DFT results

Compound & System & Theory & Remark & Result \\
\hline
Nb + Au system (two neutral atoms in free space) & lowest potential curve found, separated-atom asymptote set to zero & scalar-relativistic PBE0 & not checked against measurements & two-body interaction energy at 0.8 Å separation 692.9 eV; two-body interaction energy at 0.9 Å separation 416.1 eV; two-body interaction energy at 1 Å separation 254.5 eV; two-body interaction energy at 1.1 Å separation 158.5 eV; two-body interaction energy at 1.2 Å separation 99.90 eV; two-body interaction energy at 1.3 Å separation 63.46 eV \\
Cu + Hg system (two neutral atoms in free space) & lowest potential curve found, separated-atom asymptote set to zero & scalar-relativistic MP2 & not checked against measurements & two-body interaction energy at 0.8 Å separation 483.4 eV; two-body interaction energy at 0.9 Å separation 297.2 eV; two-body interaction energy at 1 Å separation 187.9 eV; two-body interaction energy at 1.1 Å separation 120.7 eV; two-body interaction energy at 1.2 Å separation 77.05 eV; two-body interaction energy at 1.3 Å separation 49.30 eV \\
He + Ba system (two neutral atoms in free space) & lowest potential curve found, separated-atom asymptote set to zero & scalar-relativistic r2SCAN & not checked against measurements & two-body interaction energy at 0.8 Å separation 69.71 eV; two-body interaction energy at 0.9 Å separation 46.65 eV; two-body interaction energy at 1 Å separation 32.31 eV; two-body interaction energy at 1.1 Å separation 22.98 eV; two-body interaction energy at 1.2 Å separation 16.58 eV; two-body interaction energy at 1.3 Å separation 12.01 eV \\
B + Sn system (two neutral atoms in free space) & lowest potential curve found, separated-atom asymptote set to zero & scalar-relativistic LDA & not checked against measurements & two-body interaction energy at 0.9 Å separation 69.95 eV; two-body interaction energy at 1 Å separation 44.79 eV; two-body interaction energy at 1.1 Å separation 28.83 eV; two-body interaction energy at 1.2 Å separation 18.22 eV; two-body interaction energy at 1.3 Å separation 10.95 eV; two-body interaction energy at 1.4 Å separation 5.928 eV \\
an isolated pair of neutral N and Pb atoms & lowest electronic state found, relative to the separate atoms & scalar-relativistic MP2 & not checked against measurements; lacks spin-orbit coupling, which matters here; less sure, as one determinant describes the pair poorly & two-body interaction energy at 2 Å separation -1.404 eV \\
Zr + Ta system (two neutral atoms in free space) & lowest potential curve found, separated-atom asymptote set to zero & scalar-relativistic CCSD(T) & not checked against measurements & two-body interaction energy at 0.4 Å separation 6747.3 eV; two-body interaction energy at 0.45 Å separation 4742.2 eV; two-body interaction energy at 0.5 Å separation 3351.0 eV; two-body interaction energy at 0.6 Å separation 1750.4 eV; two-body interaction energy at 0.7 Å separation 992.6 eV; two-body interaction energy at 0.8 Å separation 589.9 eV \\
Ar + Ti system (two neutral atoms in free space) & lowest potential curve found, separated-atom asymptote set to zero & scalar-relativistic LDA & not checked against measurements & two-body interaction energy at 0.5 Å separation 852.1 eV; two-body interaction energy at 0.6 Å separation 511.8 eV; two-body interaction energy at 0.7 Å separation 317.4 eV; two-body interaction energy at 0.8 Å separation 193.3 eV; two-body interaction energy at 0.9 Å separation 119.4 eV; two-body interaction energy at 1 Å separation 78.39 eV \\
Li + O system (two neutral atoms in free space) & lowest potential curve found, separated-atom asymptote set to zero & scalar-relativistic PBE0 & not checked against measurements & two-body interaction energy at 0.6 Å separation 40.06 eV; two-body interaction energy at 0.7 Å separation 26.36 eV; two-body interaction energy at 0.8 Å separation 16.50 eV; two-body interaction energy at 0.9 Å separation 8.998 eV; two-body interaction energy at 1 Å separation 3.965 eV; two-body interaction energy at 1.1 Å separation 0.769 eV \\